Simulation summary

LiNaTe (P-62m) was studied in DFT-r2SCAN (remark: doubtful), where its mean electron mass equals 0.40 m_e.

Within HISS, HfCoAl5 (P4/mmm) is found to have a density of states within about 0.2 eV of the Fermi level of 0.240 states/eV per atom.

Within DFT-r2SCAN, Al3BiPSb (P3m1) is found to have a lowest optical phonon at the zone centre (negative if imaginary) of 29.98 cm⁻¹.

Within DFT-PBEsol, Al3AsInN3 (P3m1) (remark: without LO-TO splitting) is found to have a top optical phonon of 721 cm-1.

AsMgPd2 (Fm-3m) was studied in r2SCAN-L, where its volume equals 15.9 Å³/atom.

Within r2SCAN+D3(BJ), CaFHO (Pmn2_1) is found to have a volume of 12.0 Å³/atom.

GeIr6Pb5 (R32) was studied in SevenNet-0 (machine-learned potential), where its bulk modulus equals 116 GPa.

Ba2CuGe6Ni (Amm2) was studied in DFT-r2SCAN, where its density of states within about 0.2 eV of the Fermi level equals 0.328 states/eV per atom.